Calculated properties

compound & space group & case & method & remark & conduction band minimum below the vacuum level [eV] \\
\hline
Ba4P2O & Cmce & (110) surface plane, film 16.2 angstroms in thickness & GGA-PBEsol & - & 1.5 \\
Bi2Sb2SeSTe4 & - & sheet & DFT-LDA & - & 4.8 \\
NbS2H & R3m & sheet, 4-layer stack & HSE06+D3 & doubtful & 4.0 \\
YbH2O2Cl & P21/m & (010) surface, 5.3 Å film & r2SCAN meta-GGA & 4f levels left out & 2.6 \\
Mg2Zn2S3Te & Cm & (010) surface plane, film 6.0 angstroms in thickness & r2SCAN meta-GGA & - & 3.1 \\
Y2PbTe4 & C2/m & (001) surface plane, film 13.6 angstroms in thickness & r2SCAN meta-GGA & - & 5.0 \\
PbSnSe2 & P4/nmm & (101) surface plane, film 8.0 angstroms in thickness & HSE03 & - & 3.4 \\
YBr3 (yttrium tribromide) & - & sheet & GGA-PBEsol & - & 3.4 \\
Ga4TeSeS2 & Pm & sheet, 2-layer stack & mTASK & doubtful & 2.7 \\
Cd3HgSe4 & Pmn21 & (010) surface plane, film 14.9 angstroms in thickness & HSE06 hybrid DFT & - & 4.6 \\
Mg2Zn3SSe4 & Imm2 & (100) surface, 8.0 Å film & HSE06 hybrid DFT & - & 3.3 \\
Cu2HgIn2S5 & Cm & (010) surface, 3.9 Å film & r2SCAN meta-GGA & - & 4.0 \\